Calculated properties

r2SCAN+rVV10 shifted to the HSE06 gap predicts that LiErIn2Cl6 in P21/c has a refractive index for 589 nm light polarised parallel to the b-axis of 2.04, a refractive index along a* (λ = 589 nm) of 2.05 and a n_c(589 nm) of 2.05.
r2SCAN shifted to the HSE06 gap gives Cu2 Ge1 Mn1 S4 in I4̄2m a calculated excess of the optical onset over the energy gap of 0.03 eV, a direct-transition absorption onset at α = 10 × 10⁴ cm⁻¹ of 2.76 eV, a direct absorption coefficient at 589 nm of 4.1 per μm and a maximum theoretical PV efficiency for a 0.5-micrometer-thick absorber (direct absorption only) of 23.4 %.
r2SCAN predicts that B1 Ca2 Pd6 in Fm3̄m (remark: metallic, and in good metals electrons carry most of the heat) has an electronic thermal conductivity from the Wiedemann–Franz law at 300 K of 93 W/(m K), a bulk modulus divided by modulus of rigidity of 2.59, a longitudinal wave velocity of 4.73 km s⁻¹, a shear wave velocity of 2.39 km s⁻¹, an average speed of sound of 2.68 km s⁻¹, a Debye characteristic temperature of 317 K and a κ_min of 0.84 W/(m K).
r2SCAN predicts that Ge5 N2 Sr6 in Pmmn has a shear modulus of 33.9 GPa, a modulus of elasticity of 82.6 GPa, a lateral contraction ratio ν of 0.22, a ρ of 4.62 g/cc, a bulk modulus of 48.7 GPa and a universal elastic anisotropy index of 0.17.
r2SCAN+rVV10 shifted to the HSE06 gap gives Cd2 Rb2 S1 Se2 in C2/m a calculated excess of the optical onset over the energy gap of 0.12 eV, a direct-transition absorption onset at α = 10 × 10⁴ cm⁻¹ of 3.24 eV, a direct absorption coefficient at 589 nm of 0.00 per μm and a maximum theoretical PV efficiency for a 0.5-micrometer-thick absorber (direct absorption only) of 14.0 %.
r2SCAN predicts that Ba8 In2 Pt1 in C2/m has a distance between the nearest barium and platinum atoms of 3.14 Å and a distance between the nearest barium and indium atoms of 3.56 Å.
r2SCAN gives Ba1 F6 Sn1 in Cmme a m*_DOS (electrons) of 0.70 m_e, a 300 K effective density of conduction-band states N_C of 1.5e+19 cm⁻³, an energy offset of the second conduction band from the first of 1.52 eV, an effective mass of holes of 9.8 m_e, a hole density-of-states effective mass of 12 m_e and an effective density of states for holes at T = 300 K of 9.9e+20 cm⁻³.
r2SCAN predicts that Hf2RhAl3 in P63/mmc has a C11 of 260 GPa, a C12 of 87.6 GPa, a C13 of 92.8 GPa, a C33 of 283 GPa and a C44 of 108 GPa.
r2SCAN predicts that Cu2 La1 Si1 in R3̄m has an E_f of -0.42 eV per atom.
r2SCAN+rVV10 gives BaAgP in P213 a mean Bader charge on barium atoms of 1.29 e, a mean Bader charge on silver atoms of -0.16 e and a mean Bader charge on phosphorus atoms of -1.14 e.
r2SCAN+U predicts that O3 Ti1 V1 in P1 has a hole eff. mass (10° from [111̄]) of 9.1 m_e, a hole eff. mass (10° from [111]) of 13 m_e and a hole eff. mass (5° from [11̄0]) of 34 m_e.
r2SCAN gives MnPdS4 in Imma a calculated smallest valence-to-conduction band separation at the same k-point of 0.40 eV.
r2SCAN predicts that CoGaAl in Pnma has a volume-normalized absorption cross section of a small nanosphere in water (400–700 nm) of 15 μm²/μm³ and a volume-normalized absorption cross section of a small nanosphere in water (700–1350 nm) of 6.6 μm²/μm³.
r2SCAN predicts that PtAgAu4 in Cmc21 has a volume-normalized absorption cross section of a small nanosphere in water (400–700 nm) of 23 μm²/μm³ and a volume-normalized absorption cross section of a small nanosphere in water (700–1350 nm) of 4.3 μm²/μm³.
r2SCAN predicts that As1 Ni1 Sm1 in P6̄m2 (remark: metallic, and in good metals electrons carry most of the heat) has a bulk modulus divided by modulus of rigidity of 2.04, a longitudinal wave velocity of 4.77 km s⁻¹, a shear wave velocity of 2.60 km s⁻¹, an average speed of sound of 2.90 km s⁻¹, a Debye characteristic temperature of 323 K and a κ_min of 0.78 W/(m K).
HSE06 gives FrNa5As2 in Immm a calculated smallest valence-to-conduction band separation at the same k-point of 0.33 eV, a calculated band gap with SOC of 0.28 eV and a calculated E_g^dir (with SOC) of 0.28 eV.
r2SCAN+U+rVV10 predicts that Ca1 Cl6 Cr1 Na1 in P3̄1c has a number of electrons in occupied 3d states per Cr atom of 4.4, a normalized first moment of the occupied Cr 3d projected density of states about the VBM of -1.96 eV, a number of electrons in occupied 3p states per Cl atom of 5.6 and a normalized first moment of the occupied Cl 3p projected density of states about the VBM of -1.63 eV.
r2SCAN predicts that As1 N2 V4 Zn1 in P6̄m2 has a magnetic moment per atom of 0.00 Bohr magnetons per atom.
r2SCAN gives Rh3 Si1 Zr2 in R3̄m a distance between the nearest rhodium and silicon atoms of 2.48 Å and a distance between the nearest zirconium and rhodium atoms of 2.86 Å.
r2SCAN gives Al2 Pt2 Zn1 in P4/mbm an avg. Bader vol. (Pt) of 25.7 Å³, an avg. Bader vol. (Zn) of 14.1 Å³ and an avg. Bader vol. (Al) of 5.4 Å³.
r2SCAN+U gives BiCrHfO6 in P42nm an E_f of -2.32 eV per atom.
r2SCAN+rVV10 shifted to the HSE06 gap predicts that CsK3Ag2Sb2 in Pm has a calculated excess of the optical onset over the energy gap of 0.44 eV, a direct-transition absorption onset at α = 10 × 10⁴ cm⁻¹ of 2.26 eV, a direct absorption coefficient at 589 nm of 2.9 per μm and a maximum theoretical PV efficiency for a 0.5-micrometer-thick absorber (direct absorption only) of 19.1 %.
r2SCAN predicts that B4 Cu1 Li2 O10 Pb2 in C2/c has a C11 of 96.6 GPa, a C12 of 50.6 GPa, a C13 of 58.3 GPa, a C22 of 99.6 GPa, a C23 of 48.5 GPa and a C33 of 99.8 GPa.
r2SCAN gives Ga6 Mg2 Pd1 in C2/m an electric field gradient V_zz at Mg of 0.97 ×10²¹ V/m², an electric field gradient asymmetry η at the magnesium nucleus of 0.15, a Mg NQCC (absolute value) of 4.64 MHz, a Mg NQR frequency ν_NQR (highest line) of 1.39 MHz, an electric field gradient V_zz at Pd of -2.33 ×10²¹ V/m² and an electric field gradient asymmetry η at the palladium nucleus of 0.03.